Within r2SCAN+U, rhombohedral NiScO₂ (R3̄m) is found to have a mass per unit volume of 4.40 g cm⁻³ and a ΔE vs. competing phases of 298 meV/atom. monoclinic CsLaHf₂S₆ (C2/m) (temperature: 300) was studied in Boltzmann equation in PET-MAD (on a structure that the potential relaxed and DFT didn't), where its mean free path above which phonons carry half of the heat at room temperature (Boltzmann transport, machine-learned potential) equals 6.7 nm. Within HSE06, trigonal CaAlSiH (P3m1) is found to have a calculated Eg^dir of 1.69 eV. Within HSE06, monoclinic ordered In₀.₈Ga₀.₂P (C2) is found to have a calculated electronic band gap of 1.54 eV. When In0.8Ga0.2P (alloy, F-43m) is measured, the band gap is 1.54 eV (single crystal, 300 K, direct, absorption). Within r2SCAN, Hf4CoNi (I422) is found to have a cell volume per atom of 17.9 Å³/atom. Within HSE06, monoclinic LiSr₃BeAs₃ (P2₁/m) is found to have a calculated electronic band gap of 1.43 eV. monoclinic LuHS₂ (P2₁/m) was studied in r2SCAN, where its mass per unit volume equals 5.52 g cm⁻³, its ΔE vs. competing phases equals 34 meV/atom and its E_coh equals 4.63 eV per atom. KMnVO4 (P-3) was studied in r2SCAN+U, where its mass per unit volume equals 3.06 g cm⁻³.